When an O atom (neighbours Ga at 1.86 Å (which has 4 O), Zn at 2.01 Å (4 O), Zn at 2.01 Å (4 O), Zn at 2.18 Å (4 O); 2.73 Å from the defect) at an O vacancy (charge +2; the missing O was bonded to 4 Zn; nearest metals Zn at 2.1 Å, Zn at 2.4 Å, Zn at 2.5 Å, Zn at 2.9 Å and Ga at 3.0 Å) in amorphous gallium zinc oxide with an atomic Ga:Zn ratio of 1:2 (convolved with a 1 eV broadening function, energies calibrated on the observed peak of ZnO) is calculated with LAK with a full core hole on r2SCAN geometries (remark: such values missed their lab check; a learned potential made the glass; includes a lasting rearrangement of the glass), the rising-edge energy at 0.25 Mb in the O K-edge absorption spectrum is 531.96 eV, the centroid energy of the O K-edge absorption spectrum between 528 and 548 eV is 538.40 eV, the O K-edge XANES peak energy (peak 1 of 4) is 535.5 eV, the energy of the 2nd of 4 maxima in the oxygen K-edge X-ray absorption spectrum is 537.7 eV, the position of the 3rd of 4 oxygen K-edge X-ray absorption peaks is 541.1 eV and the position of the 4th of 4 absorption peaks at the O K edge is 546.8 eV. When an O atom (of a hydroxyl; neighbours Ga at 1.93 Å (which has 4 O), Zn at 2.00 Å (4 O), Ga at 2.29 Å (5 O); H at 0.968 Å; 0.97 Å from the defect) at interstitial H (charge +1; as a hydroxyl; nearest metals Ga at 2.5 Å, Zn at 2.5 Å, Ga at 2.7 Å, Ga at 3.4 Å and In at 3.4 Å) in amorphous InGaZnO4 (cooled at 270 K/ps) (1 eV broadening, energy scale calibrated to ZnO's measured peak) is calculated with LAK with a full core hole on r2SCAN geometries (remark: such values missed their lab check; a learned potential made the glass), the rising-edge energy at 0.25 Mb in the O K-edge absorption spectrum is 533.53 eV, the centroid energy of the O K-edge absorption spectrum between 528 and 548 eV is 539.39 eV, the O K-edge XANES peak energy (peak 1 of 2) is 537.1 eV and the energy of the 2nd of 2 maxima in the oxygen K-edge X-ray absorption spectrum is 541.8 eV.